DFT results

Mobile holes (h⁺) in orthorhombic calcium hafnate was studied in r2SCAN + SOC, where its peak τ-scaled power factor σS²/τ at 300 K equals 11 ×10¹⁰ W/(m K² s), its peak τ-scaled power factor σS²/τ at 600 K equals 22 ×10¹⁰ W/(m K² s) and its peak τ-scaled power factor σS²/τ at 900 K equals 27 ×10¹⁰ W/(m K² s).

Within r2SCAN, monoclinic IrSe2F [C2/m, monoclinic] is found to have a first moment of the normalized iridium partial phonon density of states of 159 cm-1, a first moment of the normalized selenium partial phonon density of states of 184 cm-1 and a first moment of the normalized fluorine partial phonon density of states of 286 cm-1.

Within r2SCAN+rVV10, cubic Cs4Pa3US12 [Im-3m, cubic] (at 300 K) is found to have a median mean free path of heat carriers of 15 nm, a κ-weighted median phonon speed of 2.4 km s⁻¹ and a median τph (heat carriers) of 6.3 ps.

Within r2SCAN, Ag2Al5 [R-3m] is found to have a ρ(300 K) of 7.1 μΩ-cm.

Within r2SCAN + SOC, orthorhombic Ag2S3 [Fdd2, orthorhombic] (remark: The undoped crystal's own electrons and holes change the coefficient by 10 μV/K or more up to 10¹⁸ per cm³ at 900 K, and the second set's often at heavier doping and lower temperature too. Those values hang on the gap, and on giving electrons and holes the same relaxation time. r2SCAN usually makes a gap too narrow. HSE06 gives these bands a gap of 1.71 eV) is found to have a σa/τ (undoped, 600 K) of 0.00056 ×10¹⁸ per Ω m s, a σa/τ (undoped, 900 K) of 0.026 ×10¹⁸ per Ω m s, an intrinsic b-axis conductivity normalised by the relaxation time τ at 600 K of 0.00028 ×10¹⁸ per Ω m s, an intrinsic b-axis conductivity normalised by the relaxation time τ at 900 K of 0.013 ×10¹⁸ per Ω m s, an intrinsic c-axis conductivity per unit relaxation time (σc/τ) at T = 600 K of 0.00020 ×10¹⁸ per Ω m s and an intrinsic c-axis conductivity per unit relaxation time (σc/τ) at T = 900 K of 0.011 ×10¹⁸ per Ω m s.

trigonal MgZn2N2 [P-3m1, trigonal] was studied in r2SCAN, where its root-mean-square displacement of Mg along one axis at 0 K equals 0.058 angstrom, its root-mean-square displacement of Zn along one axis at 0 K equals 0.044 angstrom and its root-mean-square displacement of N along one axis at 0 K equals 0.057 angstrom.

N-type carriers in cubic Zr3SnO8 [P-43m, cubic] was studied in r2SCAN + SOC, where its Seebeck coefficient S at T = 600 K and doping concentration 1e+18 cm⁻³ equals -781 uV/K, its Seebeck coefficient S at T = 600 K and doping concentration 1e+19 cm⁻³ equals -583 uV/K, its Seebeck coefficient S at T = 600 K and doping concentration 1e+20 cm⁻³ equals -388 uV/K and its Seebeck coefficient S at T = 600 K and doping concentration 1e+21 cm⁻³ equals -212 uV/K.

Holes in Sr3Sc4O9 [R3] was studied in HSE06 + SOC (remark: The holes are so heavy that they may hop rather than move in bands, which the calculation assumes), where its peak τ-scaled power factor σS²/τ at 300 K equals 16 ×10¹⁰ W/(m K² s), its peak τ-scaled power factor σS²/τ at 600 K equals 20 ×10¹⁰ W/(m K² s) and its peak τ-scaled power factor σS²/τ at 900 K equals 22 ×10¹⁰ W/(m K² s).

BiSnBS4 [P21] (at 300 K) was studied in r2SCAN+rVV10, where its single-grain lattice thermal conductivity κl (a axis, 100 nm grain) equals 0.48 W m⁻¹ K⁻¹, its lattice contribution to the thermal conductivity along b within one grain of size 100 nm equals 1.2 W m⁻¹ K⁻¹ and its phonon thermal conductivity in the c direction inside one 100 nm grain equals 0.38 W m⁻¹ K⁻¹.

Within HSE06 + SOC, MgCd4O5 [I4/m] is found to have an intrinsic S at T = 900 K (DOS scattering model) of -679 uV/K.

monoclinic praseodymium scandium borate (at 300 K) was studied in r2SCAN, where its frequency below which phonons contribute 50% of κL equals 90 cm-1 and its frequency below which phonons contribute 90% of κL equals 266 cm-1.

orthorhombic SrGeOSe2 [P212121, orthorhombic] was studied in r2SCAN (remark: signs depend on the cell's orientation), where its e14 coefficient equals -0.19 C/m2, its e25 coefficient equals 0.01 C/m2 and its e36 coefficient equals -0.18 C/m2.

Within HSE06 + SOC, n-type carriers in orthorhombic SrSnOTe [Pnma, orthorhombic] is found to have a Seebeck coefficient S at T = 600 K and doping concentration 1e+18 cm⁻³ of -673 uV/K, a Seebeck coefficient S at T = 600 K and doping concentration 1e+19 cm⁻³ of -475 uV/K, a Seebeck coefficient S at T = 600 K and doping concentration 1e+20 cm⁻³ of -280 uV/K and a Seebeck coefficient S at T = 600 K and doping concentration 1e+21 cm⁻³ of -111 uV/K.

Within HSE06 + SOC, n-type carriers in LiInSi2O6 clinopyroxene is found to have a Seebeck coefficient S at T = 600 K and doping concentration 1e+18 cm⁻³ of -486 uV/K, a Seebeck coefficient S at T = 600 K and doping concentration 1e+19 cm⁻³ of -290 uV/K and a Seebeck coefficient S at T = 600 K and doping concentration 1e+20 cm⁻³ of -118 uV/K.

Within r2SCAN, Ca2AlNbO6 [P21/c] (at 600 K) is found to have a frequency below which phonons contribute 50% of κL of 92 cm-1 and a frequency below which phonons contribute 90% of κL of 376 cm-1.

monoclinic Sr2In2O5 [C2/m, monoclinic] (at 300 K) was studied in r2SCAN, where its wavenumber below which modes carry 50% of the heat in a polycrystal with 100 nm grains equals 79 cm-1 and its wavenumber below which modes carry 90% of the heat in a polycrystal with 100 nm grains equals 204 cm-1.